Simulation summary

Task: estimate the r2SCAN molecular dynamics result for the recoil ejection of SiF from the surface of F-covered α-cristobalite SiO2(101) (4.9 F atoms/nm²) (kick 50° from the outward normal at a random open azimuth to the group SiF as a whole, which has 3 Si-O bonds to the surface and whose Si lies 1.45 Å below the highest atom, 1.63 nm² cell at 0 K, one trajectory after a recoil of 29.55 eV).
Answer: height gain of the SiF after 7.44 fs 0.51 Å, height gain of the SiF after 17.27 fs 1.05 Å, height gain of the SiF after 28.75 fs 1.54 Å, height gain of the SiF after 40.65 fs 2.00 Å, height gain of the SiF after 55.91 fs 2.54 Å and height gain of the SiF after 71.71 fs 3.02 Å

Task: estimate the r2SCAN on HSE06 geometries result for an In substitutional on Hf in polar orthorhombic HfO2 [Pca21, #29] (charge 0, spin 1/2, about C1 symmetry, nucleus: O with 2 Hf at 2.04 to 2.14 Å, 1 O at 2.32 Å and 1 In at 2.47 Å, with the most spin) (remark: a lower, rearranged state exists; the electron may be partly the host's own; in a test radical the isotropic part was over 25% off the all-electron value).
Answer: isotropic part of the ¹⁷O hyperfine tensor -67.1 MHz and anisotropic part b of the ¹⁷O hyperfine interaction (A∥ = a_iso + 2b) -77.2 MHz

Q: What does optB88-vdW//rev-vdW-DF2 give for *CNH2 → *CNH + *H on the Al/Ru-terminated RuAl(110) facet (remark: not checked against measurements)?
A: The reaction energy relative to isolated adsorbed species, without coadsorbate interactions is 0.09 eV.

Q: What does rev-vdW-DF2//r2SCAN+rVV10 give for the reaction (O)2Ti(OiPr)2* + H2O → (O)2Ti(OH)(OiPr)* + iPrOH (co-reactant's ligand exchange; following O-H* + Ti(OiPr)4 → O-Ti(OiPr)3* + iPrOH and then O-H* + O-Ti(OiPr)3* → (O)2Ti(OiPr)2* + iPrOH; the grafted Ti is bonded to two O of the surface) on hydroxylated anatase TiO2(001) with 4.7×10¹⁴ cm⁻² terminal OH groups (1.28 nm² cell) (remark: not checked against measurements)?
A: The binding energy before reaction (negative if bound) is -0.58 eV, the net reaction energy including product desorption, from separated reactants to separated products is 0.32 eV, the reaction energy ΔE, separated reactants → adsorbed products (before desorption) is -0.32 eV and the desorption energy of the volatile product is 0.65 eV.

Task: estimate the r2SCAN+rVV10 result for the reaction ZnEt* → Zn* + Et* (further dissociation; following ZnEt2 → ZnEt* + Et*; the grafted Zn is bonded to one O of the surface) on bare (10-10) surface of wurtzite ZnO (1.34 nm² cell) (remark: not checked against measurements).
Answer: reaction energy (ΔE_rxn) 2.13 eV and E_rxn to the product, at the best site located 1.26 eV

Task: estimate the DD-PBE0 on HSE06 geometries result for a Cr substitutional on Ge in rutile GeO2 [P42/mnm, #136] (charge -1, spin 3/2, about D2h symmetry, nucleus: O with 2 Ge at 1.84 Å and 1 Cr at 1.96 Å, 1.96 Å from the atom with the most spin, mean of 2 alike).
Answer: isotropic part of the ¹⁷O hyperfine tensor 4.60 MHz, anisotropic part b of the ¹⁷O hyperfine interaction (A∥ = a_iso + 2b) -0.87 MHz, ¹⁷O quadrupole coupling constant 7.30 MHz and net unpaired spin inside the atomic Voronoi polyhedron 0.020 electrons

Task: estimate the LAK on r2SCAN geometries result for In2O3 (Ia-3) with Sb on 1.56% of the In sites (4.8×10²⁰ cm⁻³) (periodic array of neutral dopants, site beside 6 O, at the undoped r2SCAN lattice, no spin-orbit coupling) (remark: the same calculation in HSE06 missed its lab check).
Answer: computed electron-induced band gap change in the pristine host (jellium model, equal carrier density) -0.005 eV, increase in the optical gap ΔEg,opt (undoped host, equal electron density in jellium) 1.180 eV, m*e,opt of the undoped host at matched carrier density with jellium compensation 0.392 m₀ and unscreened plasma energy ħω_p of the undoped host at the same electron density in jellium 1.83 eV

Q: What does r²SCAN give for Sn diffusing interstitially in hexagonal VN [P-6m2, #187]?
A: The Bader atomic charge of tin in the transition-state configuration is 1.28 e, the magnetic moment of Sn at the transition state is 0 μ_B, the relaxation volume ΔV_rel at the transition state is 29.5 Å3, the nearest tin-nitrogen distance at the transition state is 1.91 Å and the nearest tin-vanadium distance at the transition state is 2.24 Å.

Task: estimate the DD-r2SCAN result for a Pb substitutional on Zr in monoclinic ZrO2 [P21/c, #14] (net spin 0 μB at charge 0 and 1 μB at charge -1) (remark: one charge is never the lowest (negative U); from an extrapolated curve; such barriers missed their lab check, and real ones can be far lower).
Answer: classical electron capture barrier at charge 0 from the configuration coordinate diagram 0.37 eV

Task: estimate the rev-vdW-DF2 result for the reaction HCHO* → HCO* + H* on Ru(0001) precovered with 1.3 PhEt per nm² (1.59 nm² cell, PhEt: ethylbenzene) (remark: not checked against measurements; an adsorbed state may be short-lived).
Answer: reaction energy relative to isolated adsorbed species, without coadsorbate interactions -0.44 eV

Task: estimate the B3LYP-D4/C-PCM result for the second intermediate in the aqueous cleavage of the Si-Si bond of Si(SiH3)(OH)2-SiH3 (a cluster model of silicon) by HF (6 further explicit waters, etchant at 1 mol/L, associative path; at this point: with the bond broken and a new group on the center).
Answer: d(Si–Si) for the bond to the leaving group 4.140 Å, new Si–F bond length 1.625 Å and new bond–leaving group bond angle 132 deg

Task: estimate the ωB97M-V//ωB97X-D3(BJ) result for gaseous Ir(C2H5)Cl3I (remark: strong spin-orbit coupling is left out).
Answer: singlet–triplet energy difference (triplet minus singlet) 12.1 kJ mol⁻¹